the first transition state in the aqueous cleavage of the Si-F bond of Si(OH)3-F by acid hydrolysis with H3O⁺ (2 further explicit waters, etchant at 1 mol/L, associative path; at this point: Si-O forms) was studied in ωB97M-V/SMD//B3LYP-D4, where its Wiberg bond index (WBI) for the Si-F bond to the departing group equals 0.58, its intrinsic atomic orbital partial charge on the central silicon atom equals 1.97 e, its IAO charge on the leaving F equals -0.61 e and its Wiberg bond index of the forming Si–O bond equals 0.23.